compound, case, theory, remark, local spin population from Voronoi analysis [electrons]
Si (elemental silicon), "substitutional Rh atom, charge 0, spin 1/2, about C3v symmetry, nucleus: Si with 4 Si at 2.35 to 2.36 Å, 3.79 Å from the atom with the most spin, mean of 3 alike", PBEsol on HSE06 geometries, sensitive to the k-mesh, 0.025